Simulation summary

crystal & symmetry & case & theory & result \\
\hline
CSi3 & R3m & +2.4% biaxial strain in the (0001) plane & MACE-MPA-0 (machine-learned potential) & E(ε) − E(0) 5.858 meV/atom; average in-plane normal stress (+ tensile, − compressive) 2.648 GPa \\
Ta₄CrC₅ & R3̄m & - & SevenNet-l3i5 (machine-learned potential) & V/N 10.8 Å^3/atom \\